Calculations on perovskite-phase SrTiO3 with Pb occupying 1 of the Sr sites in 8 formula units (stress-free, space group R3, pseudocubic axes a ≤ b ≤ c) with r2SCAN+rVV10 (remark: not checked against measurements; omits the quantum motion that keeps real SrTiO3 non-polar; includes local shifts around the defects) yield a mean Ti polar displacement along the a axis of 0.055 angstrom, a b component of the average Ti polar displacement of 0.055 angstrom and a c component of the average Ti polar displacement of 0.055 angstrom.